CaY3Cu4 in R-3m; DFT (r2SCAN); dip position in the reflection spectrum: 430 nm; reflectance at the local minimum of the reflection spectrum: 29 %
Nb4CoP in P4/mcc; DFT (r2SCAN); dip position in the reflection spectrum: 400 nm; reflectance at the local minimum of the reflection spectrum: 53 %
B1 ThAs; r2SCAN+rVV10; dip position in the reflection spectrum: 660 nm; reflectance at the local minimum of the reflection spectrum: 18 %
TiAgZn4 in P6/mmm; DFT (r2SCAN); dip position in the reflection spectrum: 480 nm; reflectance at the local minimum of the reflection spectrum: 39 %